{"formula": "monoclinic hafnia", "sg": "P21/c, monoclinic", "case": "Si_Hf–Si_Hf pair, spin magnetic moments of 0 and 1 μB in charge states -2 and -3, respectively, metastable in charge state -2", "xc": "HISS", "remark": "a lower electronic state was found; one charge is never the lowest (negative U); the pair isn't bound at some charges; one vibration describes it poorly; from an extrapolated curve; such values missed their lab check", "Huang Rhys factor (charge -3, from the geometry of charge -2)": 97}